Computed values

According to ωB97M-V//ωB97X-D3(BJ), the gas-phase silylation GeCl4 + SiH4 → GeCl3SiH3 + HCl has an Eckart-barrier tunneling enhancement factor at the highest saddle point at 100 °C of 2.4, an Eckart-barrier tunneling enhancement factor at the highest saddle point at 200 °C of 1.7, an Eckart-barrier tunneling enhancement factor at the highest saddle point at 300 °C of 1.4 and an Eckart-barrier tunneling enhancement factor at the highest saddle point at 400 °C of 1.3.
According to ωB97M-V//ωB97X-D3(BJ), the gas-phase protolysis Rh(C2H4)2Cp + HCl → Rh(C2H4)2Cl + CpH has an Eckart-barrier tunneling enhancement factor at the highest saddle point at 100 °C of 1.1, an Eckart-barrier tunneling enhancement factor at the highest saddle point at 200 °C of 1.1, an Eckart-barrier tunneling enhancement factor at the highest saddle point at 300 °C of 1.1 and an Eckart-barrier tunneling enhancement factor at the highest saddle point at 400 °C of 1.